Simulation summary

[r2SCAN] Ba₂Sc₂O₅ in Ima2, No. 46: bulk modulus = 108 GPa
[r2SCAN] Mn16Ge9 in I4/mmm: volume = 17.4 Å³/atom